| compound | symmetry | system | method | remark | result |
|---|---|---|---|---|---|
| AcAlO3 | Pm-3m | - | r2SCAN meta-GGA | - | D_calc 8.71 g/cm³; formation energy with respect to competing phases -111 meV atom⁻¹; atomization energy per atom 6.72 eV/atom |
| Ru2AgP3 | P21/m | - | r²SCAN+rVV10 | the magnetic order is undecided | maximum local magnetic moment 0.64 Bohr magnetons; saturation magnetization 0.00 T; magnitude of the spin polarization at the Fermi level 0.00 %; energy of the lowest non-ferromagnetic order relative to the ferromagnetic state -1 meV per magnetic atom |
| Fe2Ni | Pnma | (210) slab | r2SCAN meta-GGA | - | γ_surf 2.30 J m⁻² |
| LiClO4 | Pnma | (011) slab | r2SCAN meta-GGA | - | E_vac − E_VBM 8.34 eV |
| TiTaMoAu | P4/nmm | - | r2SCAN meta-GGA | - | bulk modulus 196 GPa |
| BaCo2RuO5 | Cm | - | r²SCAN+U | - | saturation magnetization 0.10 T; magnitude of the spin polarization at the Fermi level 100 % |
| AuSn5Ge | R-3m | - | r2SCAN meta-GGA | - | enthalpy of formation 0.00 eV/atom |
| FeB2 | Pnma | - | r2SCAN meta-GGA | - | D_calc 6.06 g/cm³; formation energy with respect to competing phases 40 meV atom⁻¹; atomization energy per atom 5.82 eV/atom |
| NiPd3Cu2 | P4/mmm | - | r2SCAN meta-GGA | the magnetic order is undecided | net spin moment 0.25 μB per atom |
| SnPO3Cl3 | P-1 | (101) slab | r2SCAN meta-GGA | - | γ_surf 0.11 J m⁻² |
| Bi2IrO5 | P21/c | - | r²SCAN+rVV10 | - | D_calc 11.08 g/cm³; formation energy with respect to competing phases 96 meV atom⁻¹; atomization energy per atom 4.49 eV/atom; total DOS at the Fermi energy 0.30 per eV per atom |
| Li3Nb2O6 | R32 | - | r2SCAN meta-GGA | - | net spin moment 0.09 μB per atom |
| Ga6AlAs7 | R3 | - | r2SCAN meta-GGA | - | modulus of rigidity 47 GPa; Young's modulus E 117 GPa |
| Mg2MoO5 | C2/c | - | r2SCAN meta-GGA | - | computed band gap 3.15 eV |
| ZrWMoO7 | P-1 | - | r²SCAN+rVV10 | - | enthalpy of formation -2.69 eV/atom |
| Mg2SiO4 | Imma | (110) slab | r2SCAN meta-GGA | may be polar | γ_surf 1.65 J m⁻² |
| VMn5C2 | P21/m | double counting: fixed, bands: pbesol, kelvin: 600 | PBEsol+DMFT at 600 K with a fixed double counting | - | magnetic-ion contribution to the states at the poorer edge of the DMFT gap (0 if there is no gap or a wide band sets it) 0.00 % |
| Ag2ZnCoS3 | P1 | - | r²SCAN+rVV10 | the magnetic order is undecided | net spin moment 0.12 μB per atom |
| Cu2Cd2O5 | Fdd2 | - | r2SCAN meta-GGA | - | atomic volume 11.4 Å^3/atom |
| SrCoPdP2 | C2/m | - | r2SCAN meta-GGA | - | atomic volume 16.8 Å^3/atom |
| CrV7Si3BO16 | R3m | - | r2SCAN meta-GGA | - | D_calc 4.78 g/cm³; formation energy with respect to competing phases 69 meV atom⁻¹; atomization energy per atom 6.17 eV/atom |
| Li6Nb4Mn5H30 | C2/m | (011) slab | r2SCAN meta-GGA | - | γ_surf 0.73 J m⁻² |
| Mg2InO4 | Cm | - | r2SCAN meta-GGA | - | atomic volume 11.1 Å^3/atom |
| Li2Pt5Al | Immm | (101) surface | r2SCAN meta-GGA | - | γ_surf 1.50 J m⁻² |